r²SCAN+rVV10 run on bare (0001) face of beta-Si₃N₄, C atom (in C5H5Mg; bonded to H, 2 C and Mg; one of 2 alike) of reacted MgCp2 (split into C5H5Mg (on N and Si) and C5H5 (on Si)), at a coverage of 0.67/nm² (remark: the surface is metastable, as it has a lower form; other products may be lower) finished: d(C–H) = 1.08 Å, shortest C–C bond length = 1.35 Å, length of the longest carbon–carbon bond = 1.51 Å, d(C–Mg) = 2.47 Å, perpendicular height above the outermost heavy atom of the adsorbate-free substrate = 2.1 Å
LC-ωPBE-D3(BJ)/SMD//B3LYP-D4 run on aqueous-phase Ti–N bond scission by Cl⁻ in the model cluster Ti(OH)₃-NHTi(OH)₃ for the oxidised surface of titanium nitride, 3 added explicit waters, c(etchant) = 1 mol/L, via initial addition of the new group to the metal (remark: this method missed its lab check; the metal has fewer neighbors than in many solids, so may react far more easily than its film; the metal may hold too few waters; ωB97M-V's barriers on metals are below measured ones; forms with a further bridge, which can be much lower, were left out) finished: largest free energy barrier at 25 °C measured from the reactants or any preceding minimum = 37.6 kJ mol⁻¹, decadic logarithm of the Eyring–Polanyi rate per bond in s⁻¹ at 25 °C with etchant at 1 mol dm⁻³ = 6.2